transition-state theory on optB88-vdW//r2SCAN+rVV10 gives the reaction N-H* + Ru(tmm)(CO)3 → N-Ru(CO)3(tmm·H)* (Ru(tmm)(CO)3 = tricarbonyl(trimethylenemethane)ruthenium) at a full inhibitor layer of butanoic acid (bound by nPrCOOH + NH2* → C4H7O2* + NH3; 4.3 per nm²), less one molecule per cell, on amorphous Si3N4 surface with 4.3 NH2 nm⁻² and 4.3 NH nm⁻² (1.16 nm² periodic slab, gas held at 10 Pa) (remark: not checked against measurements; its edge-sharing tetrahedra may be unusually reactive; no saddle was found; one patch of a glass that a learned potential made; the product can fall back, so it assumes a further step that takes 1 s; the products lie above the transition state; the slab has a lower form; with estimated vibrations) a log10(net TOF / s⁻¹) at 150 °C, without competing reactions of -28.1, a log10(net TOF / s⁻¹) at 250 °C, without competing reactions of -25.3 and a log10(net TOF / s⁻¹) at 350 °C, without competing reactions of -23.4.
r2SCAN+rVV10 gives the reaction [CH3O3S]* + HfCp(NMe2)3 → NMe2* + [CH3O3S]Hf(C5H5)(NMe2)2* (HfCp(NMe2)3 = (cyclopentadienyl)tris(dimethylamido)hafnium) at a full inhibitor layer of methanesulfonic acid (bound by MeSO3H → CH3SO3* + ½ H2; 6.1 per nm²), less one molecule per cell, on W (110), bare (1.48 nm² surface unit cell) (remark: not checked against measurements; a lower path may exist; from a constrained structure, not a true saddle) a transition-state energy relative to the separated reactants of 4.87 eV and an activation energy from the adsorbed state of 5.73 eV.
r2SCAN+rVV10 gives the etch step CH3F(g) → CH3 (on 3 Co) + F (on 3 Co) (CH3F breaking its C-F bond) on uncovered Co(0001) surface (surface unit cell of 0.84 nm²) (remark: not checked against measurements) an activation barrier relative to the adsorbed state of 1.00 eV, a transition-state energy relative to the separated reactants of 0.67 eV, an Ea,rev of 2.63 eV and a highest overall barrier between any state and a later state on the energy profile of 1.00 eV.
HSE06 gives an O vacancy near the interface of SiO2 on 4H-SiC(11-20) (1.7 Å into the amorphous SiO2 from interface 2, at a site bonded to 2 Si) (remark: one site in one model; one charge is only metastable; this method missed its lab check) an ε_vert(-1 → 0) − E_VBM of 4H-SiC of 2.66 eV, a Franck-Condon relaxation energy in charge state 0 after the vertical transition from -1 of 0.80 eV and a ΔQ between the relaxed geometries of charge states 0 and -1 of 1.9 amu^½ Å.
HSE06 gives Ba on Ge's site in α-GeTe (space group R3m) (with the pure elements as reservoirs) (remark: not checked against measurements) an E_form (EF at midgap) of -2.65 eV, a lowest-formation-energy charge state at midgap of 0.00 e and a defect formation energy ΔHD,q (q = 0, EF = EV) of -2.65 eV.
r2SCAN + defect scattering theory predicts that a Si interstitial (Si_i) in ScSi (space group No. 63) (remark: not checked against measurements) has an orientationally averaged specific residual resistivity (dilute limit) of 46.4 μΩ cm per at.%, a specific residual resistivity along the a axis (dilute limit) of 73.7 μΩ cm per at.%, a dilute-limit defect resistivity per at.% for current along b of 52.3 μΩ cm per at.% and a Δρ0,c per at.% in the dilute limit of 13.1 μΩ cm per at.%.
PBE0-D3(BJ)//ωB97X-D3(BJ) gives the gas-phase dissociative electron attachment e⁻ + LuCl3 → LuCl2 + Cl⁻ (remark: not checked against measurements) a thermodynamic threshold (T = 0 K) of 1.58 eV.
r2SCAN on r2SCAN+rVV10 geometries predicts that a free-standing (110) film of 12 cation layers cut from tetragonal (P42/nmc) ZrO2 (indexed on a 3.6 × 3.6 × 5.2 Å cell, bare) (remark: not checked against measurements; it may have no barrier to the lower form; only metastable) has a surface energy γ (mean of both faces) of 1.7 J m⁻², an energy measured from that of the bulk P21/c monoclinic structure of 313.1 meV per cation and an absolute electrostatic potential energy difference between the vacuum regions on either side of the slab of 0.01 eV.
harmonic transition-state theory on RPBE//rev-vdW-DF2 gives decomposition of adsorbed CHCHO to adsorbed HCO and adsorbed CH on the Mo(110) surface a log10(k1/s⁻¹), forward step, T = 200 °C of 6.1, a log10(k1/s⁻¹), forward step, T = 300 °C of 7.3, a log10(k1/s⁻¹), forward step, T = 400 °C of 8.1 and a log10 of the reverse rate constant in s⁻¹ at 300 °C, per site at unit coverages of 1.6.
LDA gives a coherent, periodic multilayer of rock-salt-type MgO and BeO with layers parallel to (110) (2 and 2 cation planes in turn, stress-free, space group P1, pseudocubic axes a ≤ b, single domain at 0 K and fixed strain) (remark: not checked against measurements; the rock-salt cell is probably only metastable; r2SCAN+rVV10 misses the rise in permittivity seen in real (Be,Mg)O films) a lowest principal static dielectric constant of 7.38, an intermediate principal static dielectric constant of 8.62 and a maximum principal static relative permittivity of 11.1.
PBEsol (partly with r2SCAN force constants) + T-matrix and Boltzmann transport predicts that a substitutional Li impurity at the Al site (Li_Al) in alpha-Al2O3 (space group No. 167) (charge state -2, free-carrier scattering neglected, defect concentration 1 × 10²⁰ cm⁻³, directionally averaged) (remark: the same calculation in r2SCAN missed its lab check on dopants that give free carriers; the defect's scattering is probably a little low) has a lattice thermal conductivity κL at 200 K of 59.3 W/m·K, a lattice thermal conductivity κL at 400 K of 23.1 W/m·K and a lattice thermal conductivity κL at 600 K of 15.0 W/m·K.
HSE06 predicts that the polar Pca2₁ phase of ZrO2 with 9.38 cat.% Sc and 9.38 cat.% V (0 GPa, Zr26Sc3V3O64 quasirandom supercell, single configuration, single domain, 1-axis on the long axis, 3-axis on the polarization vector as defined from cubic fluorite) (remark: not checked against measurements) has a C44 of 70 GPa, a C55 of 34 GPa and a C66 of 46 GPa.
LAK predicts that ScNiB4 (space group No. 55) (structure optimized with r2SCAN, axes chosen so that b > a > c) has a G/A (ballistic) across (111) of 0.533 ×10¹⁵ S/m².
r2SCAN with HSE06 band edges predicts that the Ta interstitial (Ta_i) in GaN (best-case growth conditions for incorporation, μ_Ta = -1.4 eV with the elemental standard state as zero) (remark: a lower state may be missing; the guest may have taken a host atom's site; not checked against measurements) has a defect formation energy ΔHD,q (q = +2, EF = EV) of 4.89 eV.
ωB97M-V//ωB97X-D3(BJ) gives the oxidative addition Ru(CO)4(g) + CH3CH2I(g) → Ru(C2H5)I(CO)4(g) a quantum tunnelling correction factor at 100 °C from the Eckart model for the highest transition state of 1.2, a quantum tunnelling correction factor at 200 °C from the Eckart model for the highest transition state of 1.1, a quantum tunnelling correction factor at 300 °C from the Eckart model for the highest transition state of 1.1 and a quantum tunnelling correction factor at 400 °C from the Eckart model for the highest transition state of 1.1.
RPBE//rev-vdW-DF2 predicts that SiH3SiHSiH3* on Si-terminated NbSi2(10-12) (remark: the same calculation in rev-vdW-DF2 missed its lab check; some starts fell apart, so it may be short-lived) has a formation energy (reference species: SiH4(g), H2(g)) of -0.55 eV.
optB86b-vdW gives an AbA BcB-stacked WSe2 bilayer at 0° twist (under -1% biaxial strain, stacking listed bottom to top, anions in uppercase) (remark: not checked against measurements) a valence-band maximum (VBM) vs. vacuum above the slab of -5.229 eV and a conduction band edge with respect to the vacuum level above the slab of -3.864 eV.
r2SCAN-D4/SMD//B3LYP-D4 predicts that aqueous-phase scission of the indium–oxygen bond in InF2(H2O)-OIn(OH)2(H2O) (a molecular model for In2O3) by HCl (3 extra explicit H2O, [preassociated etchant] = 1 M, via initial coordination of the entering group to the metal) (remark: this method missed its lab check; the metal has fewer neighbors than in many solids, so may react far more easily than its film; the metal may hold too few waters; ωB97M-V's barriers on metals are below measured ones; forms with a further bridge, which can be much lower, were left out) has an activation free energy at 25 °C (largest rise from the reactants or any earlier minimum) of 47.1 kJ mol⁻¹ and a log10(k_Eyring/s⁻¹) per bond at 25 °C with 1 mol/L pre-associated etchant of 4.5.
scalar-relativistic PBE0 predicts that an isolated Cd⁰–In⁰ atom pair (state: lowest found, energy reference: free atoms) (remark: not checked against measurements) has a two-body interaction energy at 0.8 Å separation of 658.8 eV, a two-body interaction energy at 0.9 Å separation of 415.7 eV, a two-body interaction energy at 1 Å separation of 270.2 eV, a two-body interaction energy at 1.1 Å separation of 178.6 eV, a two-body interaction energy at 1.2 Å separation of 116.8 eV and a two-body interaction energy at 1.3 Å separation of 75.81 eV.
rev-vdW-DF2//r2SCAN+rVV10 predicts that the reaction Zr(acac)2* + F* + Sn(acac)2(g) → Zr(acac)3* + SnF(acac)(g) at a top Zr atom (originally bonded to 6 F) on β-ZrF4 (-111) facet (surface unit cell of 1.80 nm²) (remark: not checked against measurements) has a reaction energy of the ligand uptake step of -0.10 eV.
transition-state theory on ωB97M-V//r2SCAN+rVV10 predicts that HfI4 adsorbed on a full inhibitor layer of bis(dimethylamino)dimethylsilane (bound by SiMe2(NMe2)2 + H* → SiC4H12N* + C2H7N; 2.1 per nm²) on amorphous SiO2 with 4.1 OH/nm² (1.45 nm² periodic slab, gas held at 10 Pa) (remark: not checked against measurements; one patch of a glass that a learned potential made; the slab has a lower form; with estimated vibrations) has a log10 of the equilibrium fractional coverage by the intact molecule at 250 °C, ignoring reactions of -3.5.
LAK ΔSCF on r2SCAN geometries gives an O atom (of a hydroxyl; neighbours Ga at 1.98 Å (which has 5 O), In at 2.20 Å (6 O), Zn at 2.30 Å (5 O); H at 0.969 Å; 0.97 Å from the defect) at interstitial H (charge +1; as a hydroxyl; nearest metals Zn at 2.5 Å, Ga at 2.5 Å, In at 2.6 Å, Zn at 2.6 Å and In at 2.9 Å) in a-InGaZnO4 (remark: a learned potential made the glass; includes a lasting rearrangement of the glass; without the cell's charged background, about 0.2 eV higher per unit of positive charge) a core-electron binding energy shift ΔCEBE of O 1s from the O mean in the defect-free film of 1.77 eV.
PBE0-D3(BJ)//ωB97X-D3(BJ) gives electron-impact cracking of Bi(NH2)2 gas to Bi(NH2)⁺ + NH2 + 2e⁻ (remark: not checked against measurements) a thermodynamic threshold (T = 0 K) of 9.29 eV.
transition-state theory on HSE06-D3(BJ)//r2SCAN+rVV10 gives the reaction SiH2Cl* + H* → SiH2* + HCl(g) (elimination from an adsorbed fragment; the group's Cl leaves with the other site's H, and its Si atom bonds to that site) at two neighbouring top atoms (C-SiH2Cl and C-H) on 4H-SiC(000-1) (rest of the surface covered with H) (0.98 nm² surface cell) (remark: not checked against measurements) a log₁₀[k(1100 °C)/s⁻¹] for the barrier-crossing step of 2.7, a log₁₀[k(1350 °C)/s⁻¹] for the barrier-crossing step of 4.3 and a log₁₀[k(1600 °C)/s⁻¹] for the barrier-crossing step of 5.5.